DFT-PBEsol gives the (110) surface of AgCd [Pm-3m] (7.0 Å film) a vacuum work function of 4.48 eV.
DFT (LDA) predicts that the (100) surface plane of lautite (CuAsS) [Pnma, No. 62] (22.5 Å film) has a vacuum work function of 4.52 eV.
DFT-r2SCAN predicts that the (010) surface plane of MnP-type PtSi (5.4 Å film) has a vacuum work function of 4.88 eV. As measured, PtSi (Pnma) has a work function of 5.4 eV (300 K).
DFT-PBEsol predicts that the (010) surface plane of Bi3Sb [Cm, No. 8] (6.8 Å film) has a vacuum work function of 4.08 eV.
DFT-PBEsol gives the (010) surface of W3Mo [P21/m] (8.9 Å film) a vacuum work function of 4.89 eV.
DFT-PBEsol gives the (100) surface of TiMoSi2 [Pmn21] (7.9 Å film) a vacuum work function of 4.36 eV.
r²SCAN+rVV10 gives the (100) surface plane of NiRuSi2 [Pmn21, No. 31] (9.0 Å film) a vacuum work function of 4.76 eV.
DFT-PBEsol gives the (11-20) surface plane of CuCoSbAs [P3m1, No. 156] (5.7 Å film) a vacuum work function of 4.65 eV.
DFT-PBEsol gives the (100) surface plane of Ir2CeP2 [P4/nmm, No. 129] (4.1 Å film) a vacuum work function of 4.35 eV.
PBE+D3 predicts that the (11-20) surface plane of Ge5Si3C2 [R3m, No. 160] (7.2 Å film) has a vacuum work function of 4.75 eV.
DFT-r2SCAN predicts that the (11-20) surface of RuNiGe4 [R-3m] (4.1 Å film) has a vacuum work function of 4.55 eV.
DFT-PBEsol predicts that a film with its surfaces parallel to the (0001) planes of SnMn3 (about 8 Å thick, with Ni for the outermost Mn) has a vacuum work function of 4.68 eV.
AM05 predicts that a film with its surfaces parallel to the (110) planes of InAu2Sc (about 7 Å thick, with Pd for the outermost Au) has a vacuum work function of 3.66 eV.
DFT-r2SCAN gives the (110) surface plane of MoW2 [Cmme, No. 67] (5.1 Å film) a vacuum work function of 4.30 eV.
DFT-PBEsol gives the (11-20) surface of Zr2InC MAX phase [P63/mmc] (5.0 Å film) a vacuum work function of 3.61 eV.
DFT-PBEsol predicts that the (11-20) surface plane of C40 MoSi2 (8.4 Å film) has a vacuum work function of 4.41 eV. Experiment gives MoSi2 (I4/mmm) a work function of 4.73 eV.
DFT-PBE predicts that a substitutional B atom in a sheet of C (1 in 54) (remark: doubtful) has a vacuum work function of 4.70 eV.
DFT-PBEsol predicts that the (110) surface plane of Ru2NbTa [P4/mmm, No. 123] (6.4 Å film) has a vacuum work function of 4.69 eV.
DFT (LDA) gives the (001) surface plane of MoW2Si6 [C222, No. 21] (13.3 Å film) a vacuum work function of 4.54 eV.
DFT-r2SCAN predicts that the (100) surface of LiLaVO4 [P4/nmm] (5.7 Å film) (remark: doubtful) has a vacuum work function of 3.02 eV.
revPBE gives the (100) surface plane of WGeSi [C2/m, No. 12] (12.4 Å film) a vacuum work function of 4.34 eV.
DFT-PBEsol gives the (11-20) surface of NbVN2 [P-6m2] (5.7 Å film) a vacuum work function of 3.92 eV.
DFT-PBEsol gives the (11-20) surface of CoCu3 [R-3m] (5.0 Å film) a vacuum work function of 4.52 eV.
revPBE+D3(BJ) gives a (001) film of NaTl (about 8 Å thick, with Mg for the outermost Na) a vacuum work function of 3.59 eV.